Computed values

B2 CuPd (Pm-3m), Mg incorporated on the Cu sublattice (MgCu), 1/16 substitution; DFT-r2SCAN; ΔE_sub: -1.6 eV
La6Rh2CoAu (R3), Ir substituting for Rh (next to 1 Au and 6 La), 1 in 8; vdW-DF-C09 (remark: doubtful: it includes the strain energy of another functional's geometry); ΔE_sub: 0.1 eV
As₄MgRu₆ (P-6m2), Au incorporated on the Ru sublattice (AuRu) (4-fold site), 1/18 substitution; SevenNet-l3i5 (machine-learned potential); ΔE_sub: 0.0 eV
WCoNi2 (I4/mmm), Cu substituting for Ni, 1 in 18; MACE-MPA-0 (machine-learned potential); ΔE_sub: 0.7 eV
GaMg₂ (P-62m), Cd incorporated on the Mg sublattice (CdMg) (next to 6 Ga and 6 Mg), 1/24 substitution; PET-OMAD-S (machine-learned potential); ΔE_sub: -0.1 eV
As₂BiLa₄ (P2₁/m), P incorporated on the As sublattice (PAs), 1/8 substitution; DFT-PBEsol; ΔE_sub: -0.2 eV
LaMnNSi (P4/nmm), Zn incorporated on the Mn sublattice (ZnMn), 1/8 substitution; DFT-PBEsol; ΔE_sub: 0.5 eV
CrO₈Rb₃ (I-42m), Mn incorporated on the Cr sublattice (MnCr), 1/4 substitution; r2SCAN+rVV10 (remark: doubtful: it includes the strain energy of another functional's geometry); ΔE_sub: 2.1 eV
Mo₂S₆Sn (P3m1), vanadium incorporated on the Mo sublattice (site 1 of 2), 1/8 substitution; r2SCAN+rVV10; ΔE_sub: -0.2 eV
AlBi₂O₆Sc (P2₁/c), Pb incorporated on the Bi sublattice (PbBi), 1/8 substitution; DFT-PBEsol; ΔE_sub: 1.1 eV
BiSb₃Te₃ (C2/m), Se incorporated on the Te sublattice (SeTe) (next to 3 Sb), 1/18 substitution; rVV10; ΔE_sub: -0.1 eV
Pb₄Se₂Sn₃Te₅ (Cm), Sb incorporated on the Pb sublattice (SbPb) (site 4 of 4), 1/12 substitution; vdW-DF3-opt1; ΔE_sub: 1.2 eV
Cd₄MgTe₇Zn₂ (Imm2), Al incorporated on the Zn sublattice (AlZn) (site 1 of 2), 1/4 substitution; DFT-HSE06 (remark: doubtful: the cell isn't fully relaxed); ΔE_sub: 1.3 eV
PPd₃Sr (C2/m), Cd incorporated on the Pd sublattice (CdPd) (12-fold site), 1/18 substitution; DFT-r2SCAN; ΔE_sub: 0.8 eV
Al₆As₇Ga (R3), Se incorporated on the As sublattice (SeAs) (site 1 of 3), 1/28 substitution; DFT-r2SCAN (remark: doubtful); ΔE_sub: 0.6 eV
Ca2Rh4Sn3Sb (C222), Bi substituting for Sn (4-fold site), 1 in 9; DFT-PBEsol; ΔE_sub: 0.9 eV
La₄Ni₃Pb₄ (R3), Sr incorporated on the La sublattice (SrLa) (7-fold site), 1/12 substitution; optB88-vdW (remark: doubtful: it includes the strain energy of another functional's geometry); ΔE_sub: 0.2 eV
SrRh2B2 (Fddd), C substituting for B, 1 in 12; DFT-r2SCAN; ΔE_sub: 1.4 eV
PtAgBi6 (R-3), Au substituting for Ag, 1 in 4; SevenNet-l3i5 (machine-learned potential); ΔE_sub: -0.4 eV
BiMg₂O₆Y (R3), Sn incorporated on the Bi sublattice (SnBi), 1/4 substitution; r2SCAN+rVV10 (remark: doubtful: it includes the strain energy of another functional's geometry); ΔE_sub: -0.6 eV
Ag₅Al₃ (R3m), Ga incorporated on the Al sublattice (GaAl) (site 1 of 3), 1/12 substitution; PET-OMat-S (machine-learned potential); ΔE_sub: 0.1 eV
Ge₄PdPt₃Y₂ (C222), Ag incorporated on the Pt sublattice (AgPt) (4-fold site), 1/9 substitution; DFT-PBEsol; ΔE_sub: 1.2 eV
Cu2ZnGeTe4 (I-42m), As substituting for Cu, 1 in 8; r2SCAN+SOC (remark: doubtful: it includes the strain energy of another functional's geometry); ΔE_sub: 2.4 eV
As₃Ga₅PSb (R3m), Si incorporated on the As sublattice (SiAs) (site 1 of 3), 1/12 substitution; MACE-MPA-0 (machine-learned potential); ΔE_sub: 0.8 eV
2H-TaSe2 (P63/mmc), Pt substituting for Ta, 1 in 8; DFT (LDA) (remark: doubtful: it includes the strain energy of another functional's geometry); ΔE_sub: 1.7 eV
stannite-type CZTS, Be incorporated on the Zn sublattice (BeZn), 1/4 substitution; DFT-HSE06 (remark: doubtful: it includes the strain energy of another functional's geometry); ΔE_sub: -0.1 eV
BaAu8Zn4 (C2/m), Pt substituting for Au (14-fold site), 1 in 16; DFT-r2SCAN; ΔE_sub: -0.2 eV
InK₂O₄Tl (P2/m), Ga incorporated on the Tl sublattice (GaTl), 1/6 substitution; DFT-HSE06; ΔE_sub: -2.7 eV
GeSc₂SiV₂ (P4mm), Sb incorporated on the Ge sublattice (Sb_Ge), 1/4 substitution; DFT-r2SCAN; ΔE_sub: 0.3 eV
Mn2AlSi (P4/mmm), Sb substituting for Si, 1 in 8; PET-OMat-S (machine-learned potential); ΔE_sub: 2.5 eV
C14 Co₂Nb (P6₃/mmc), Ni incorporated on the Co sublattice (NiCo) (site 1 of 2), 1/24 substitution; PET-OMat-S (machine-learned potential); ΔE_sub: 0.0 eV
AsCu₃Se₄ (I-42m), Cr incorporated on the As sublattice (CrAs), 1/4 substitution; DFT-PBEsol; ΔE_sub: -0.4 eV